Calculated properties

Formula, Space group, Functional, Remark, ΔE_f [eV atom⁻¹]
YMg6Sr, P4/mmm, hybrid DFT (HSE06), -, 0.0
VNbTa2N4, P4mm, vdW-DF3-opt2, not the ground state; doubtful: it includes the strain energy of another functional's geometry, -1.2